Calculated properties

a photodiode's simulation (drift-diffusion from r²SCAN and HSE06, with an input set by hand) predicts that BiSbS3 (space group Pnma) (wavelength: 980, thickness: 1500, diameter: 30, bias: 3, gap: HSE06, bands: hse06, hole mobility: 5.2) (remark: with an input set by hand) has a quantum efficiency under 980 nm illumination of 0.00 % and a η × f_3dB of 0.00 GHz.